At the optB88-vdW//rev-vdW-DF2 level, the reaction ScCl2* → ScCl* + Cl* on Sc/Si-terminated ScSi(010) (axes c < a < b) (remark: this method puts whole depositions too far uphill; the program warned about an electronic state) shows a ΔrE for separately adsorbed species of 0.80 eV. At the DD-PBE0 level, N on O's site in amorphous In-Ga-Zn oxide (In:Ga:Zn = 2:3:1) (at an O site originally bonded to Ga at 1.83 Å, Ga at 1.87 Å, In at 2.16 Å) (remark: a learned potential made the glass; not checked against measurements, and a related check on crystals missed; one site in one model) shows a reaction energy for filling the oxygen vacancy with ½N₂ (charge state 0 → -1, Fermi level at the CBM, negative if favorable) of -0.70 eV and a reaction energy for filling the oxygen vacancy with ½N₂ (charge state +2 → -1, Fermi level at the CBM, negative if favorable) of -1.53 eV.